compound; symmetry; method; result
Al₃WTi₄; P4/mmm; r²SCAN; "principal EFG component V_zz at the Ti site 3.28 ×10²¹ V/m²; asymmetry parameter of the electric field gradient at Ti 0.84; abs(C_Q) for Ti 19.6 MHz; Ti NQR frequency ν_NQR (highest line) 3.89 MHz; principal EFG component V_zz at the W site -0.64 ×10²¹ V/m²; asymmetry parameter of the electric field gradient at W 0.00"
GaCa₂Br; P2₁/m; r2SCAN+rVV10; "principal EFG component V_zz at the Ga site -5.23 ×10²¹ V/m²; asymmetry parameter of the electric field gradient at Ga 0.30; abs(C_Q) for Ga 21.6 MHz; Ga NQR frequency ν_NQR (highest line) 11.0 MHz; principal EFG component V_zz at the Br site 0.63 ×10²¹ V/m²; asymmetry parameter of the electric field gradient at Br 0.91"
BaZn2P2; P-3m1; r²SCAN; "principal EFG component V_zz at the Ba site -7.95 ×10²¹ V/m²; asymmetry parameter of the electric field gradient at Ba 0.00; abs(C_Q) for Ba 45.4 MHz; Ba NQR frequency ν_NQR (highest line) 22.7 MHz; principal EFG component V_zz at the Zn site 0.78 ×10²¹ V/m²; asymmetry parameter of the electric field gradient at Zn 0.00"
K2PdBr4F2; C2/m; r2SCAN+rVV10; "principal EFG component V_zz at the K site -1.34 ×10²¹ V/m²; asymmetry parameter of the electric field gradient at K 0.53; abs(C_Q) for K 1.95 MHz; K NQR frequency ν_NQR (highest line) 1.02 MHz; principal EFG component V_zz at the Br site 53.7 ×10²¹ V/m²; asymmetry parameter of the electric field gradient at Br 0.01"
Au₃Ba₂As; Fmmm; r²SCAN; "principal EFG component V_zz at the As site -15.9 ×10²¹ V/m²; asymmetry parameter of the electric field gradient at As 0.04; abs(C_Q) for As 119 MHz; As NQR frequency ν_NQR (highest line) 59.6 MHz"
CrCu₆O₈; Fm-3m; r2SCAN+U; "principal EFG component V_zz at the Cu site 3.17 ×10²¹ V/m²; asymmetry parameter of the electric field gradient at Cu 0.70; abs(C_Q) for Cu 16.9 MHz; Cu NQR frequency ν_NQR (highest line) 9.10 MHz; principal EFG component V_zz at the Cr site 0.44 ×10²¹ V/m²; asymmetry parameter of the electric field gradient at Cr 0.65"
C24H18N4O6PdS2; P-1; r2SCAN+rVV10; "principal EFG component V_zz at the S site 3.10 ×10²¹ V/m²; asymmetry parameter of the electric field gradient at S 0.24; abs(C_Q) for S 5.20 MHz; S NQR frequency ν_NQR (highest line) 2.63 MHz"
RbLi2PSe4; I-42m; r2SCAN+rVV10; "principal EFG component V_zz at the Rb site 0.067 ×10²¹ V/m²; asymmetry parameter of the electric field gradient at Rb 0.00; abs(C_Q) for Rb 0.217 MHz; Rb NQR frequency ν_NQR (highest line) 0.108 MHz; principal EFG component V_zz at the Li site 0.123 ×10²¹ V/m²; asymmetry parameter of the electric field gradient at Li 0.00"